DFT results

Sr$_3$PbSb$_2$O in I4mm | SevenNet-0 (machine-learned potential) | formation energy -1.3 eV/atom
BaBi$_3$ in Pm$\bar{3}$m, (111) surface plane, 8.8-Å-thick slab | DFT-HSE06 | theoretical band gap 0.0 eV
ordered Mg$_{0.2}$Cd$_{0.8}$S$_{0.6}$Se$_{0.4}$ in P1 | r²SCAN+D3(BJ) | theoretical widest gap near the Fermi level 1.643 eV | theoretical gap between filled and empty levels 1.643 eV
ScZrRuAg in P4mm, Va$_\text{Ru}^{0}$ defect, cell size N$_{atoms}$ = 32 | r²SCAN-L | density of states within about 0.4 eV of the Fermi level 0.822 states/eV per atom
Zn$_2$PbSnTe$_4$ in P2/m | PET-OMAD-S (machine-learned potential) | volume 27 Å³/atom
Pb$_2$HgO$_2$Cl$_2$ in C2/m, ultrathin sheet, 1L | DFT-HSE06 | theoretical smallest direct gap 4.199 eV
Sn2Ge3C in Imm2 | DFT (LDA) | density of states within about 0.2 eV of the Fermi level 0.103 states/eV per atom | shear modulus (Hill average) 47.98 GPa | Young's modulus (Hill average) 118.8 GPa | Poisson's ratio (Hill average) 0.238 | longitudinal speed of sound in a polycrystal 4.750 km/s | transverse speed of sound in a polycrystal 2.786 km/s
beta-InSe in P6$_3$/mmc, Si$_\text{In}$ defect, 1 of 16 replaced | PET-OMat-S+D3(BJ) (machine-learned potential) | substitution energy 1.2 eV
HoNiBi in F$\bar{4}$3m, (110) surface plane, 4.5-Å-thick slab | DFT-r2SCAN | net magnetic moment 1.3 μB/atom
Sr$_3$Mg$_2$Al$_4$ in C2/m, (110) surface plane, 8.8-Å-thick slab | DFT-HSE06 | density of states within about 0.2 eV of the Fermi level 0.444 states/eV per atom
K$_2$LaBiSe$_4$ in P2/m | SevenNet-0 (machine-learned potential) | formation energy -1.3 eV/atom
LaCuW$_2$O$_8$ in P$\bar{1}$, F$_\text{O}$ defect (site 7 of 8), 1 of 16 replaced | DFT-HSE06 | lattice constant a 7.246 Å | lattice constant b 7.497 Å | lattice constant c 7.636 Å | mean distance from the doped site to its nearest neighbour 2.071 Å | change in volume per atom 0.495 %
SrCa$_2$ZnN in Pmmm | DFT-HSE06 | density of states within about 0.4 eV of the Fermi level 0.534 states/eV per atom
MgPtAu6 in C2/m, neutral Mg vacancy, 32-atom cell | DFT-r2SCAN | mean outward shift of the defect site's first shell of neighbours -0.034 Å | largest shift of a host atom 0.087 Å
LaYRu$_2$Pb$_2$Si$_2$ in P$\bar{1}$ | DFT-r2SCAN | formation energy -0.7 eV/atom
Pb$_2$CdSe$_2$Te in P$\bar{3}$m1, (11$\bar{2}$0) surface plane, 8.6-Å-thick slab | WC (remark: doubtful: it includes the strain energy of another functional's geometry) | surface energy 0.3 J/m2